DFT results

| crystal | space group | system | theory | cell volume per atom [Å^3/atom] |
|---|---|---|---|---|
| NbTaLi2O6 | No. 146 | biaxially strained by -0.75% in the (0001) plane | PBE | 10.7 |
| GeSi5 | No. 156 | - | PBEsol | 20.4 |
| Cd3Hg2Zn2Te7 | R3m | +1.5% biaxial strain in the (0001) plane | CHGNet 0.3.0 (machine-learned potential) | 34.7 |
| Na3SbSeS3 | No. 160 | - | PBE | 24.8 |